First-principles data

MgRuO4 (P21/c), at 300 K by r²SCAN -> κ<sub>L</sub> 8.8 W/(m·K), κ<sub>L</sub> (isotopically pure) 8.9 W/(m·K), lattice thermal conductivity κ<sub>L</sub> for 100 nm grains 6.6 W/(m·K), lattice heat diffusivity 3.1 mm²/s, C<sub>V</sub> 2.88 MJ/(m³ K), anharmonic linewidth/frequency (heat-capacity-weighted, %) 2.0
La2O2(SeO4) (C2/c), at 300 K by r²SCAN -> a-axis lattice thermal conductivity 2.7 W/(m·K), lattice thermal conductivity κ<sub>l</sub> in the b direction 4.2 W/(m·K), phonon thermal conductivity parallel to c 4.5 W/(m·K)